First-principles data

InAlPSb in R3m, +1% equibiaxial strain in (0001)
functional: SevenNet-l3i5 (machine-learned potential)
lowest zone-centre optic mode frequency (negative when imaginary): 60.85 cm-1

Au2NaClBr2 in P3m1
functional: PBE
lowest zone-centre optic mode frequency (negative when imaginary): -76.98 cm-1